DFT results

hafnium oxide (HfO2) (Pca2_1, No. 29), defect pair of silicon incorporated on the hafnium sublattice and silicon incorporated on the hafnium sublattice, q = 0, point group C1 by r²SCAN → mean distance from Si to 2 O neighbours (for the defect's Si with the shorter distance to its nearest O, 96-site cell) 1.707 Å, mean distance from Si to 3 O neighbours (for the defect's Si with the longer distance to its nearest O, 96-site cell) 1.745 Å, net spin magnetic moment 0 μB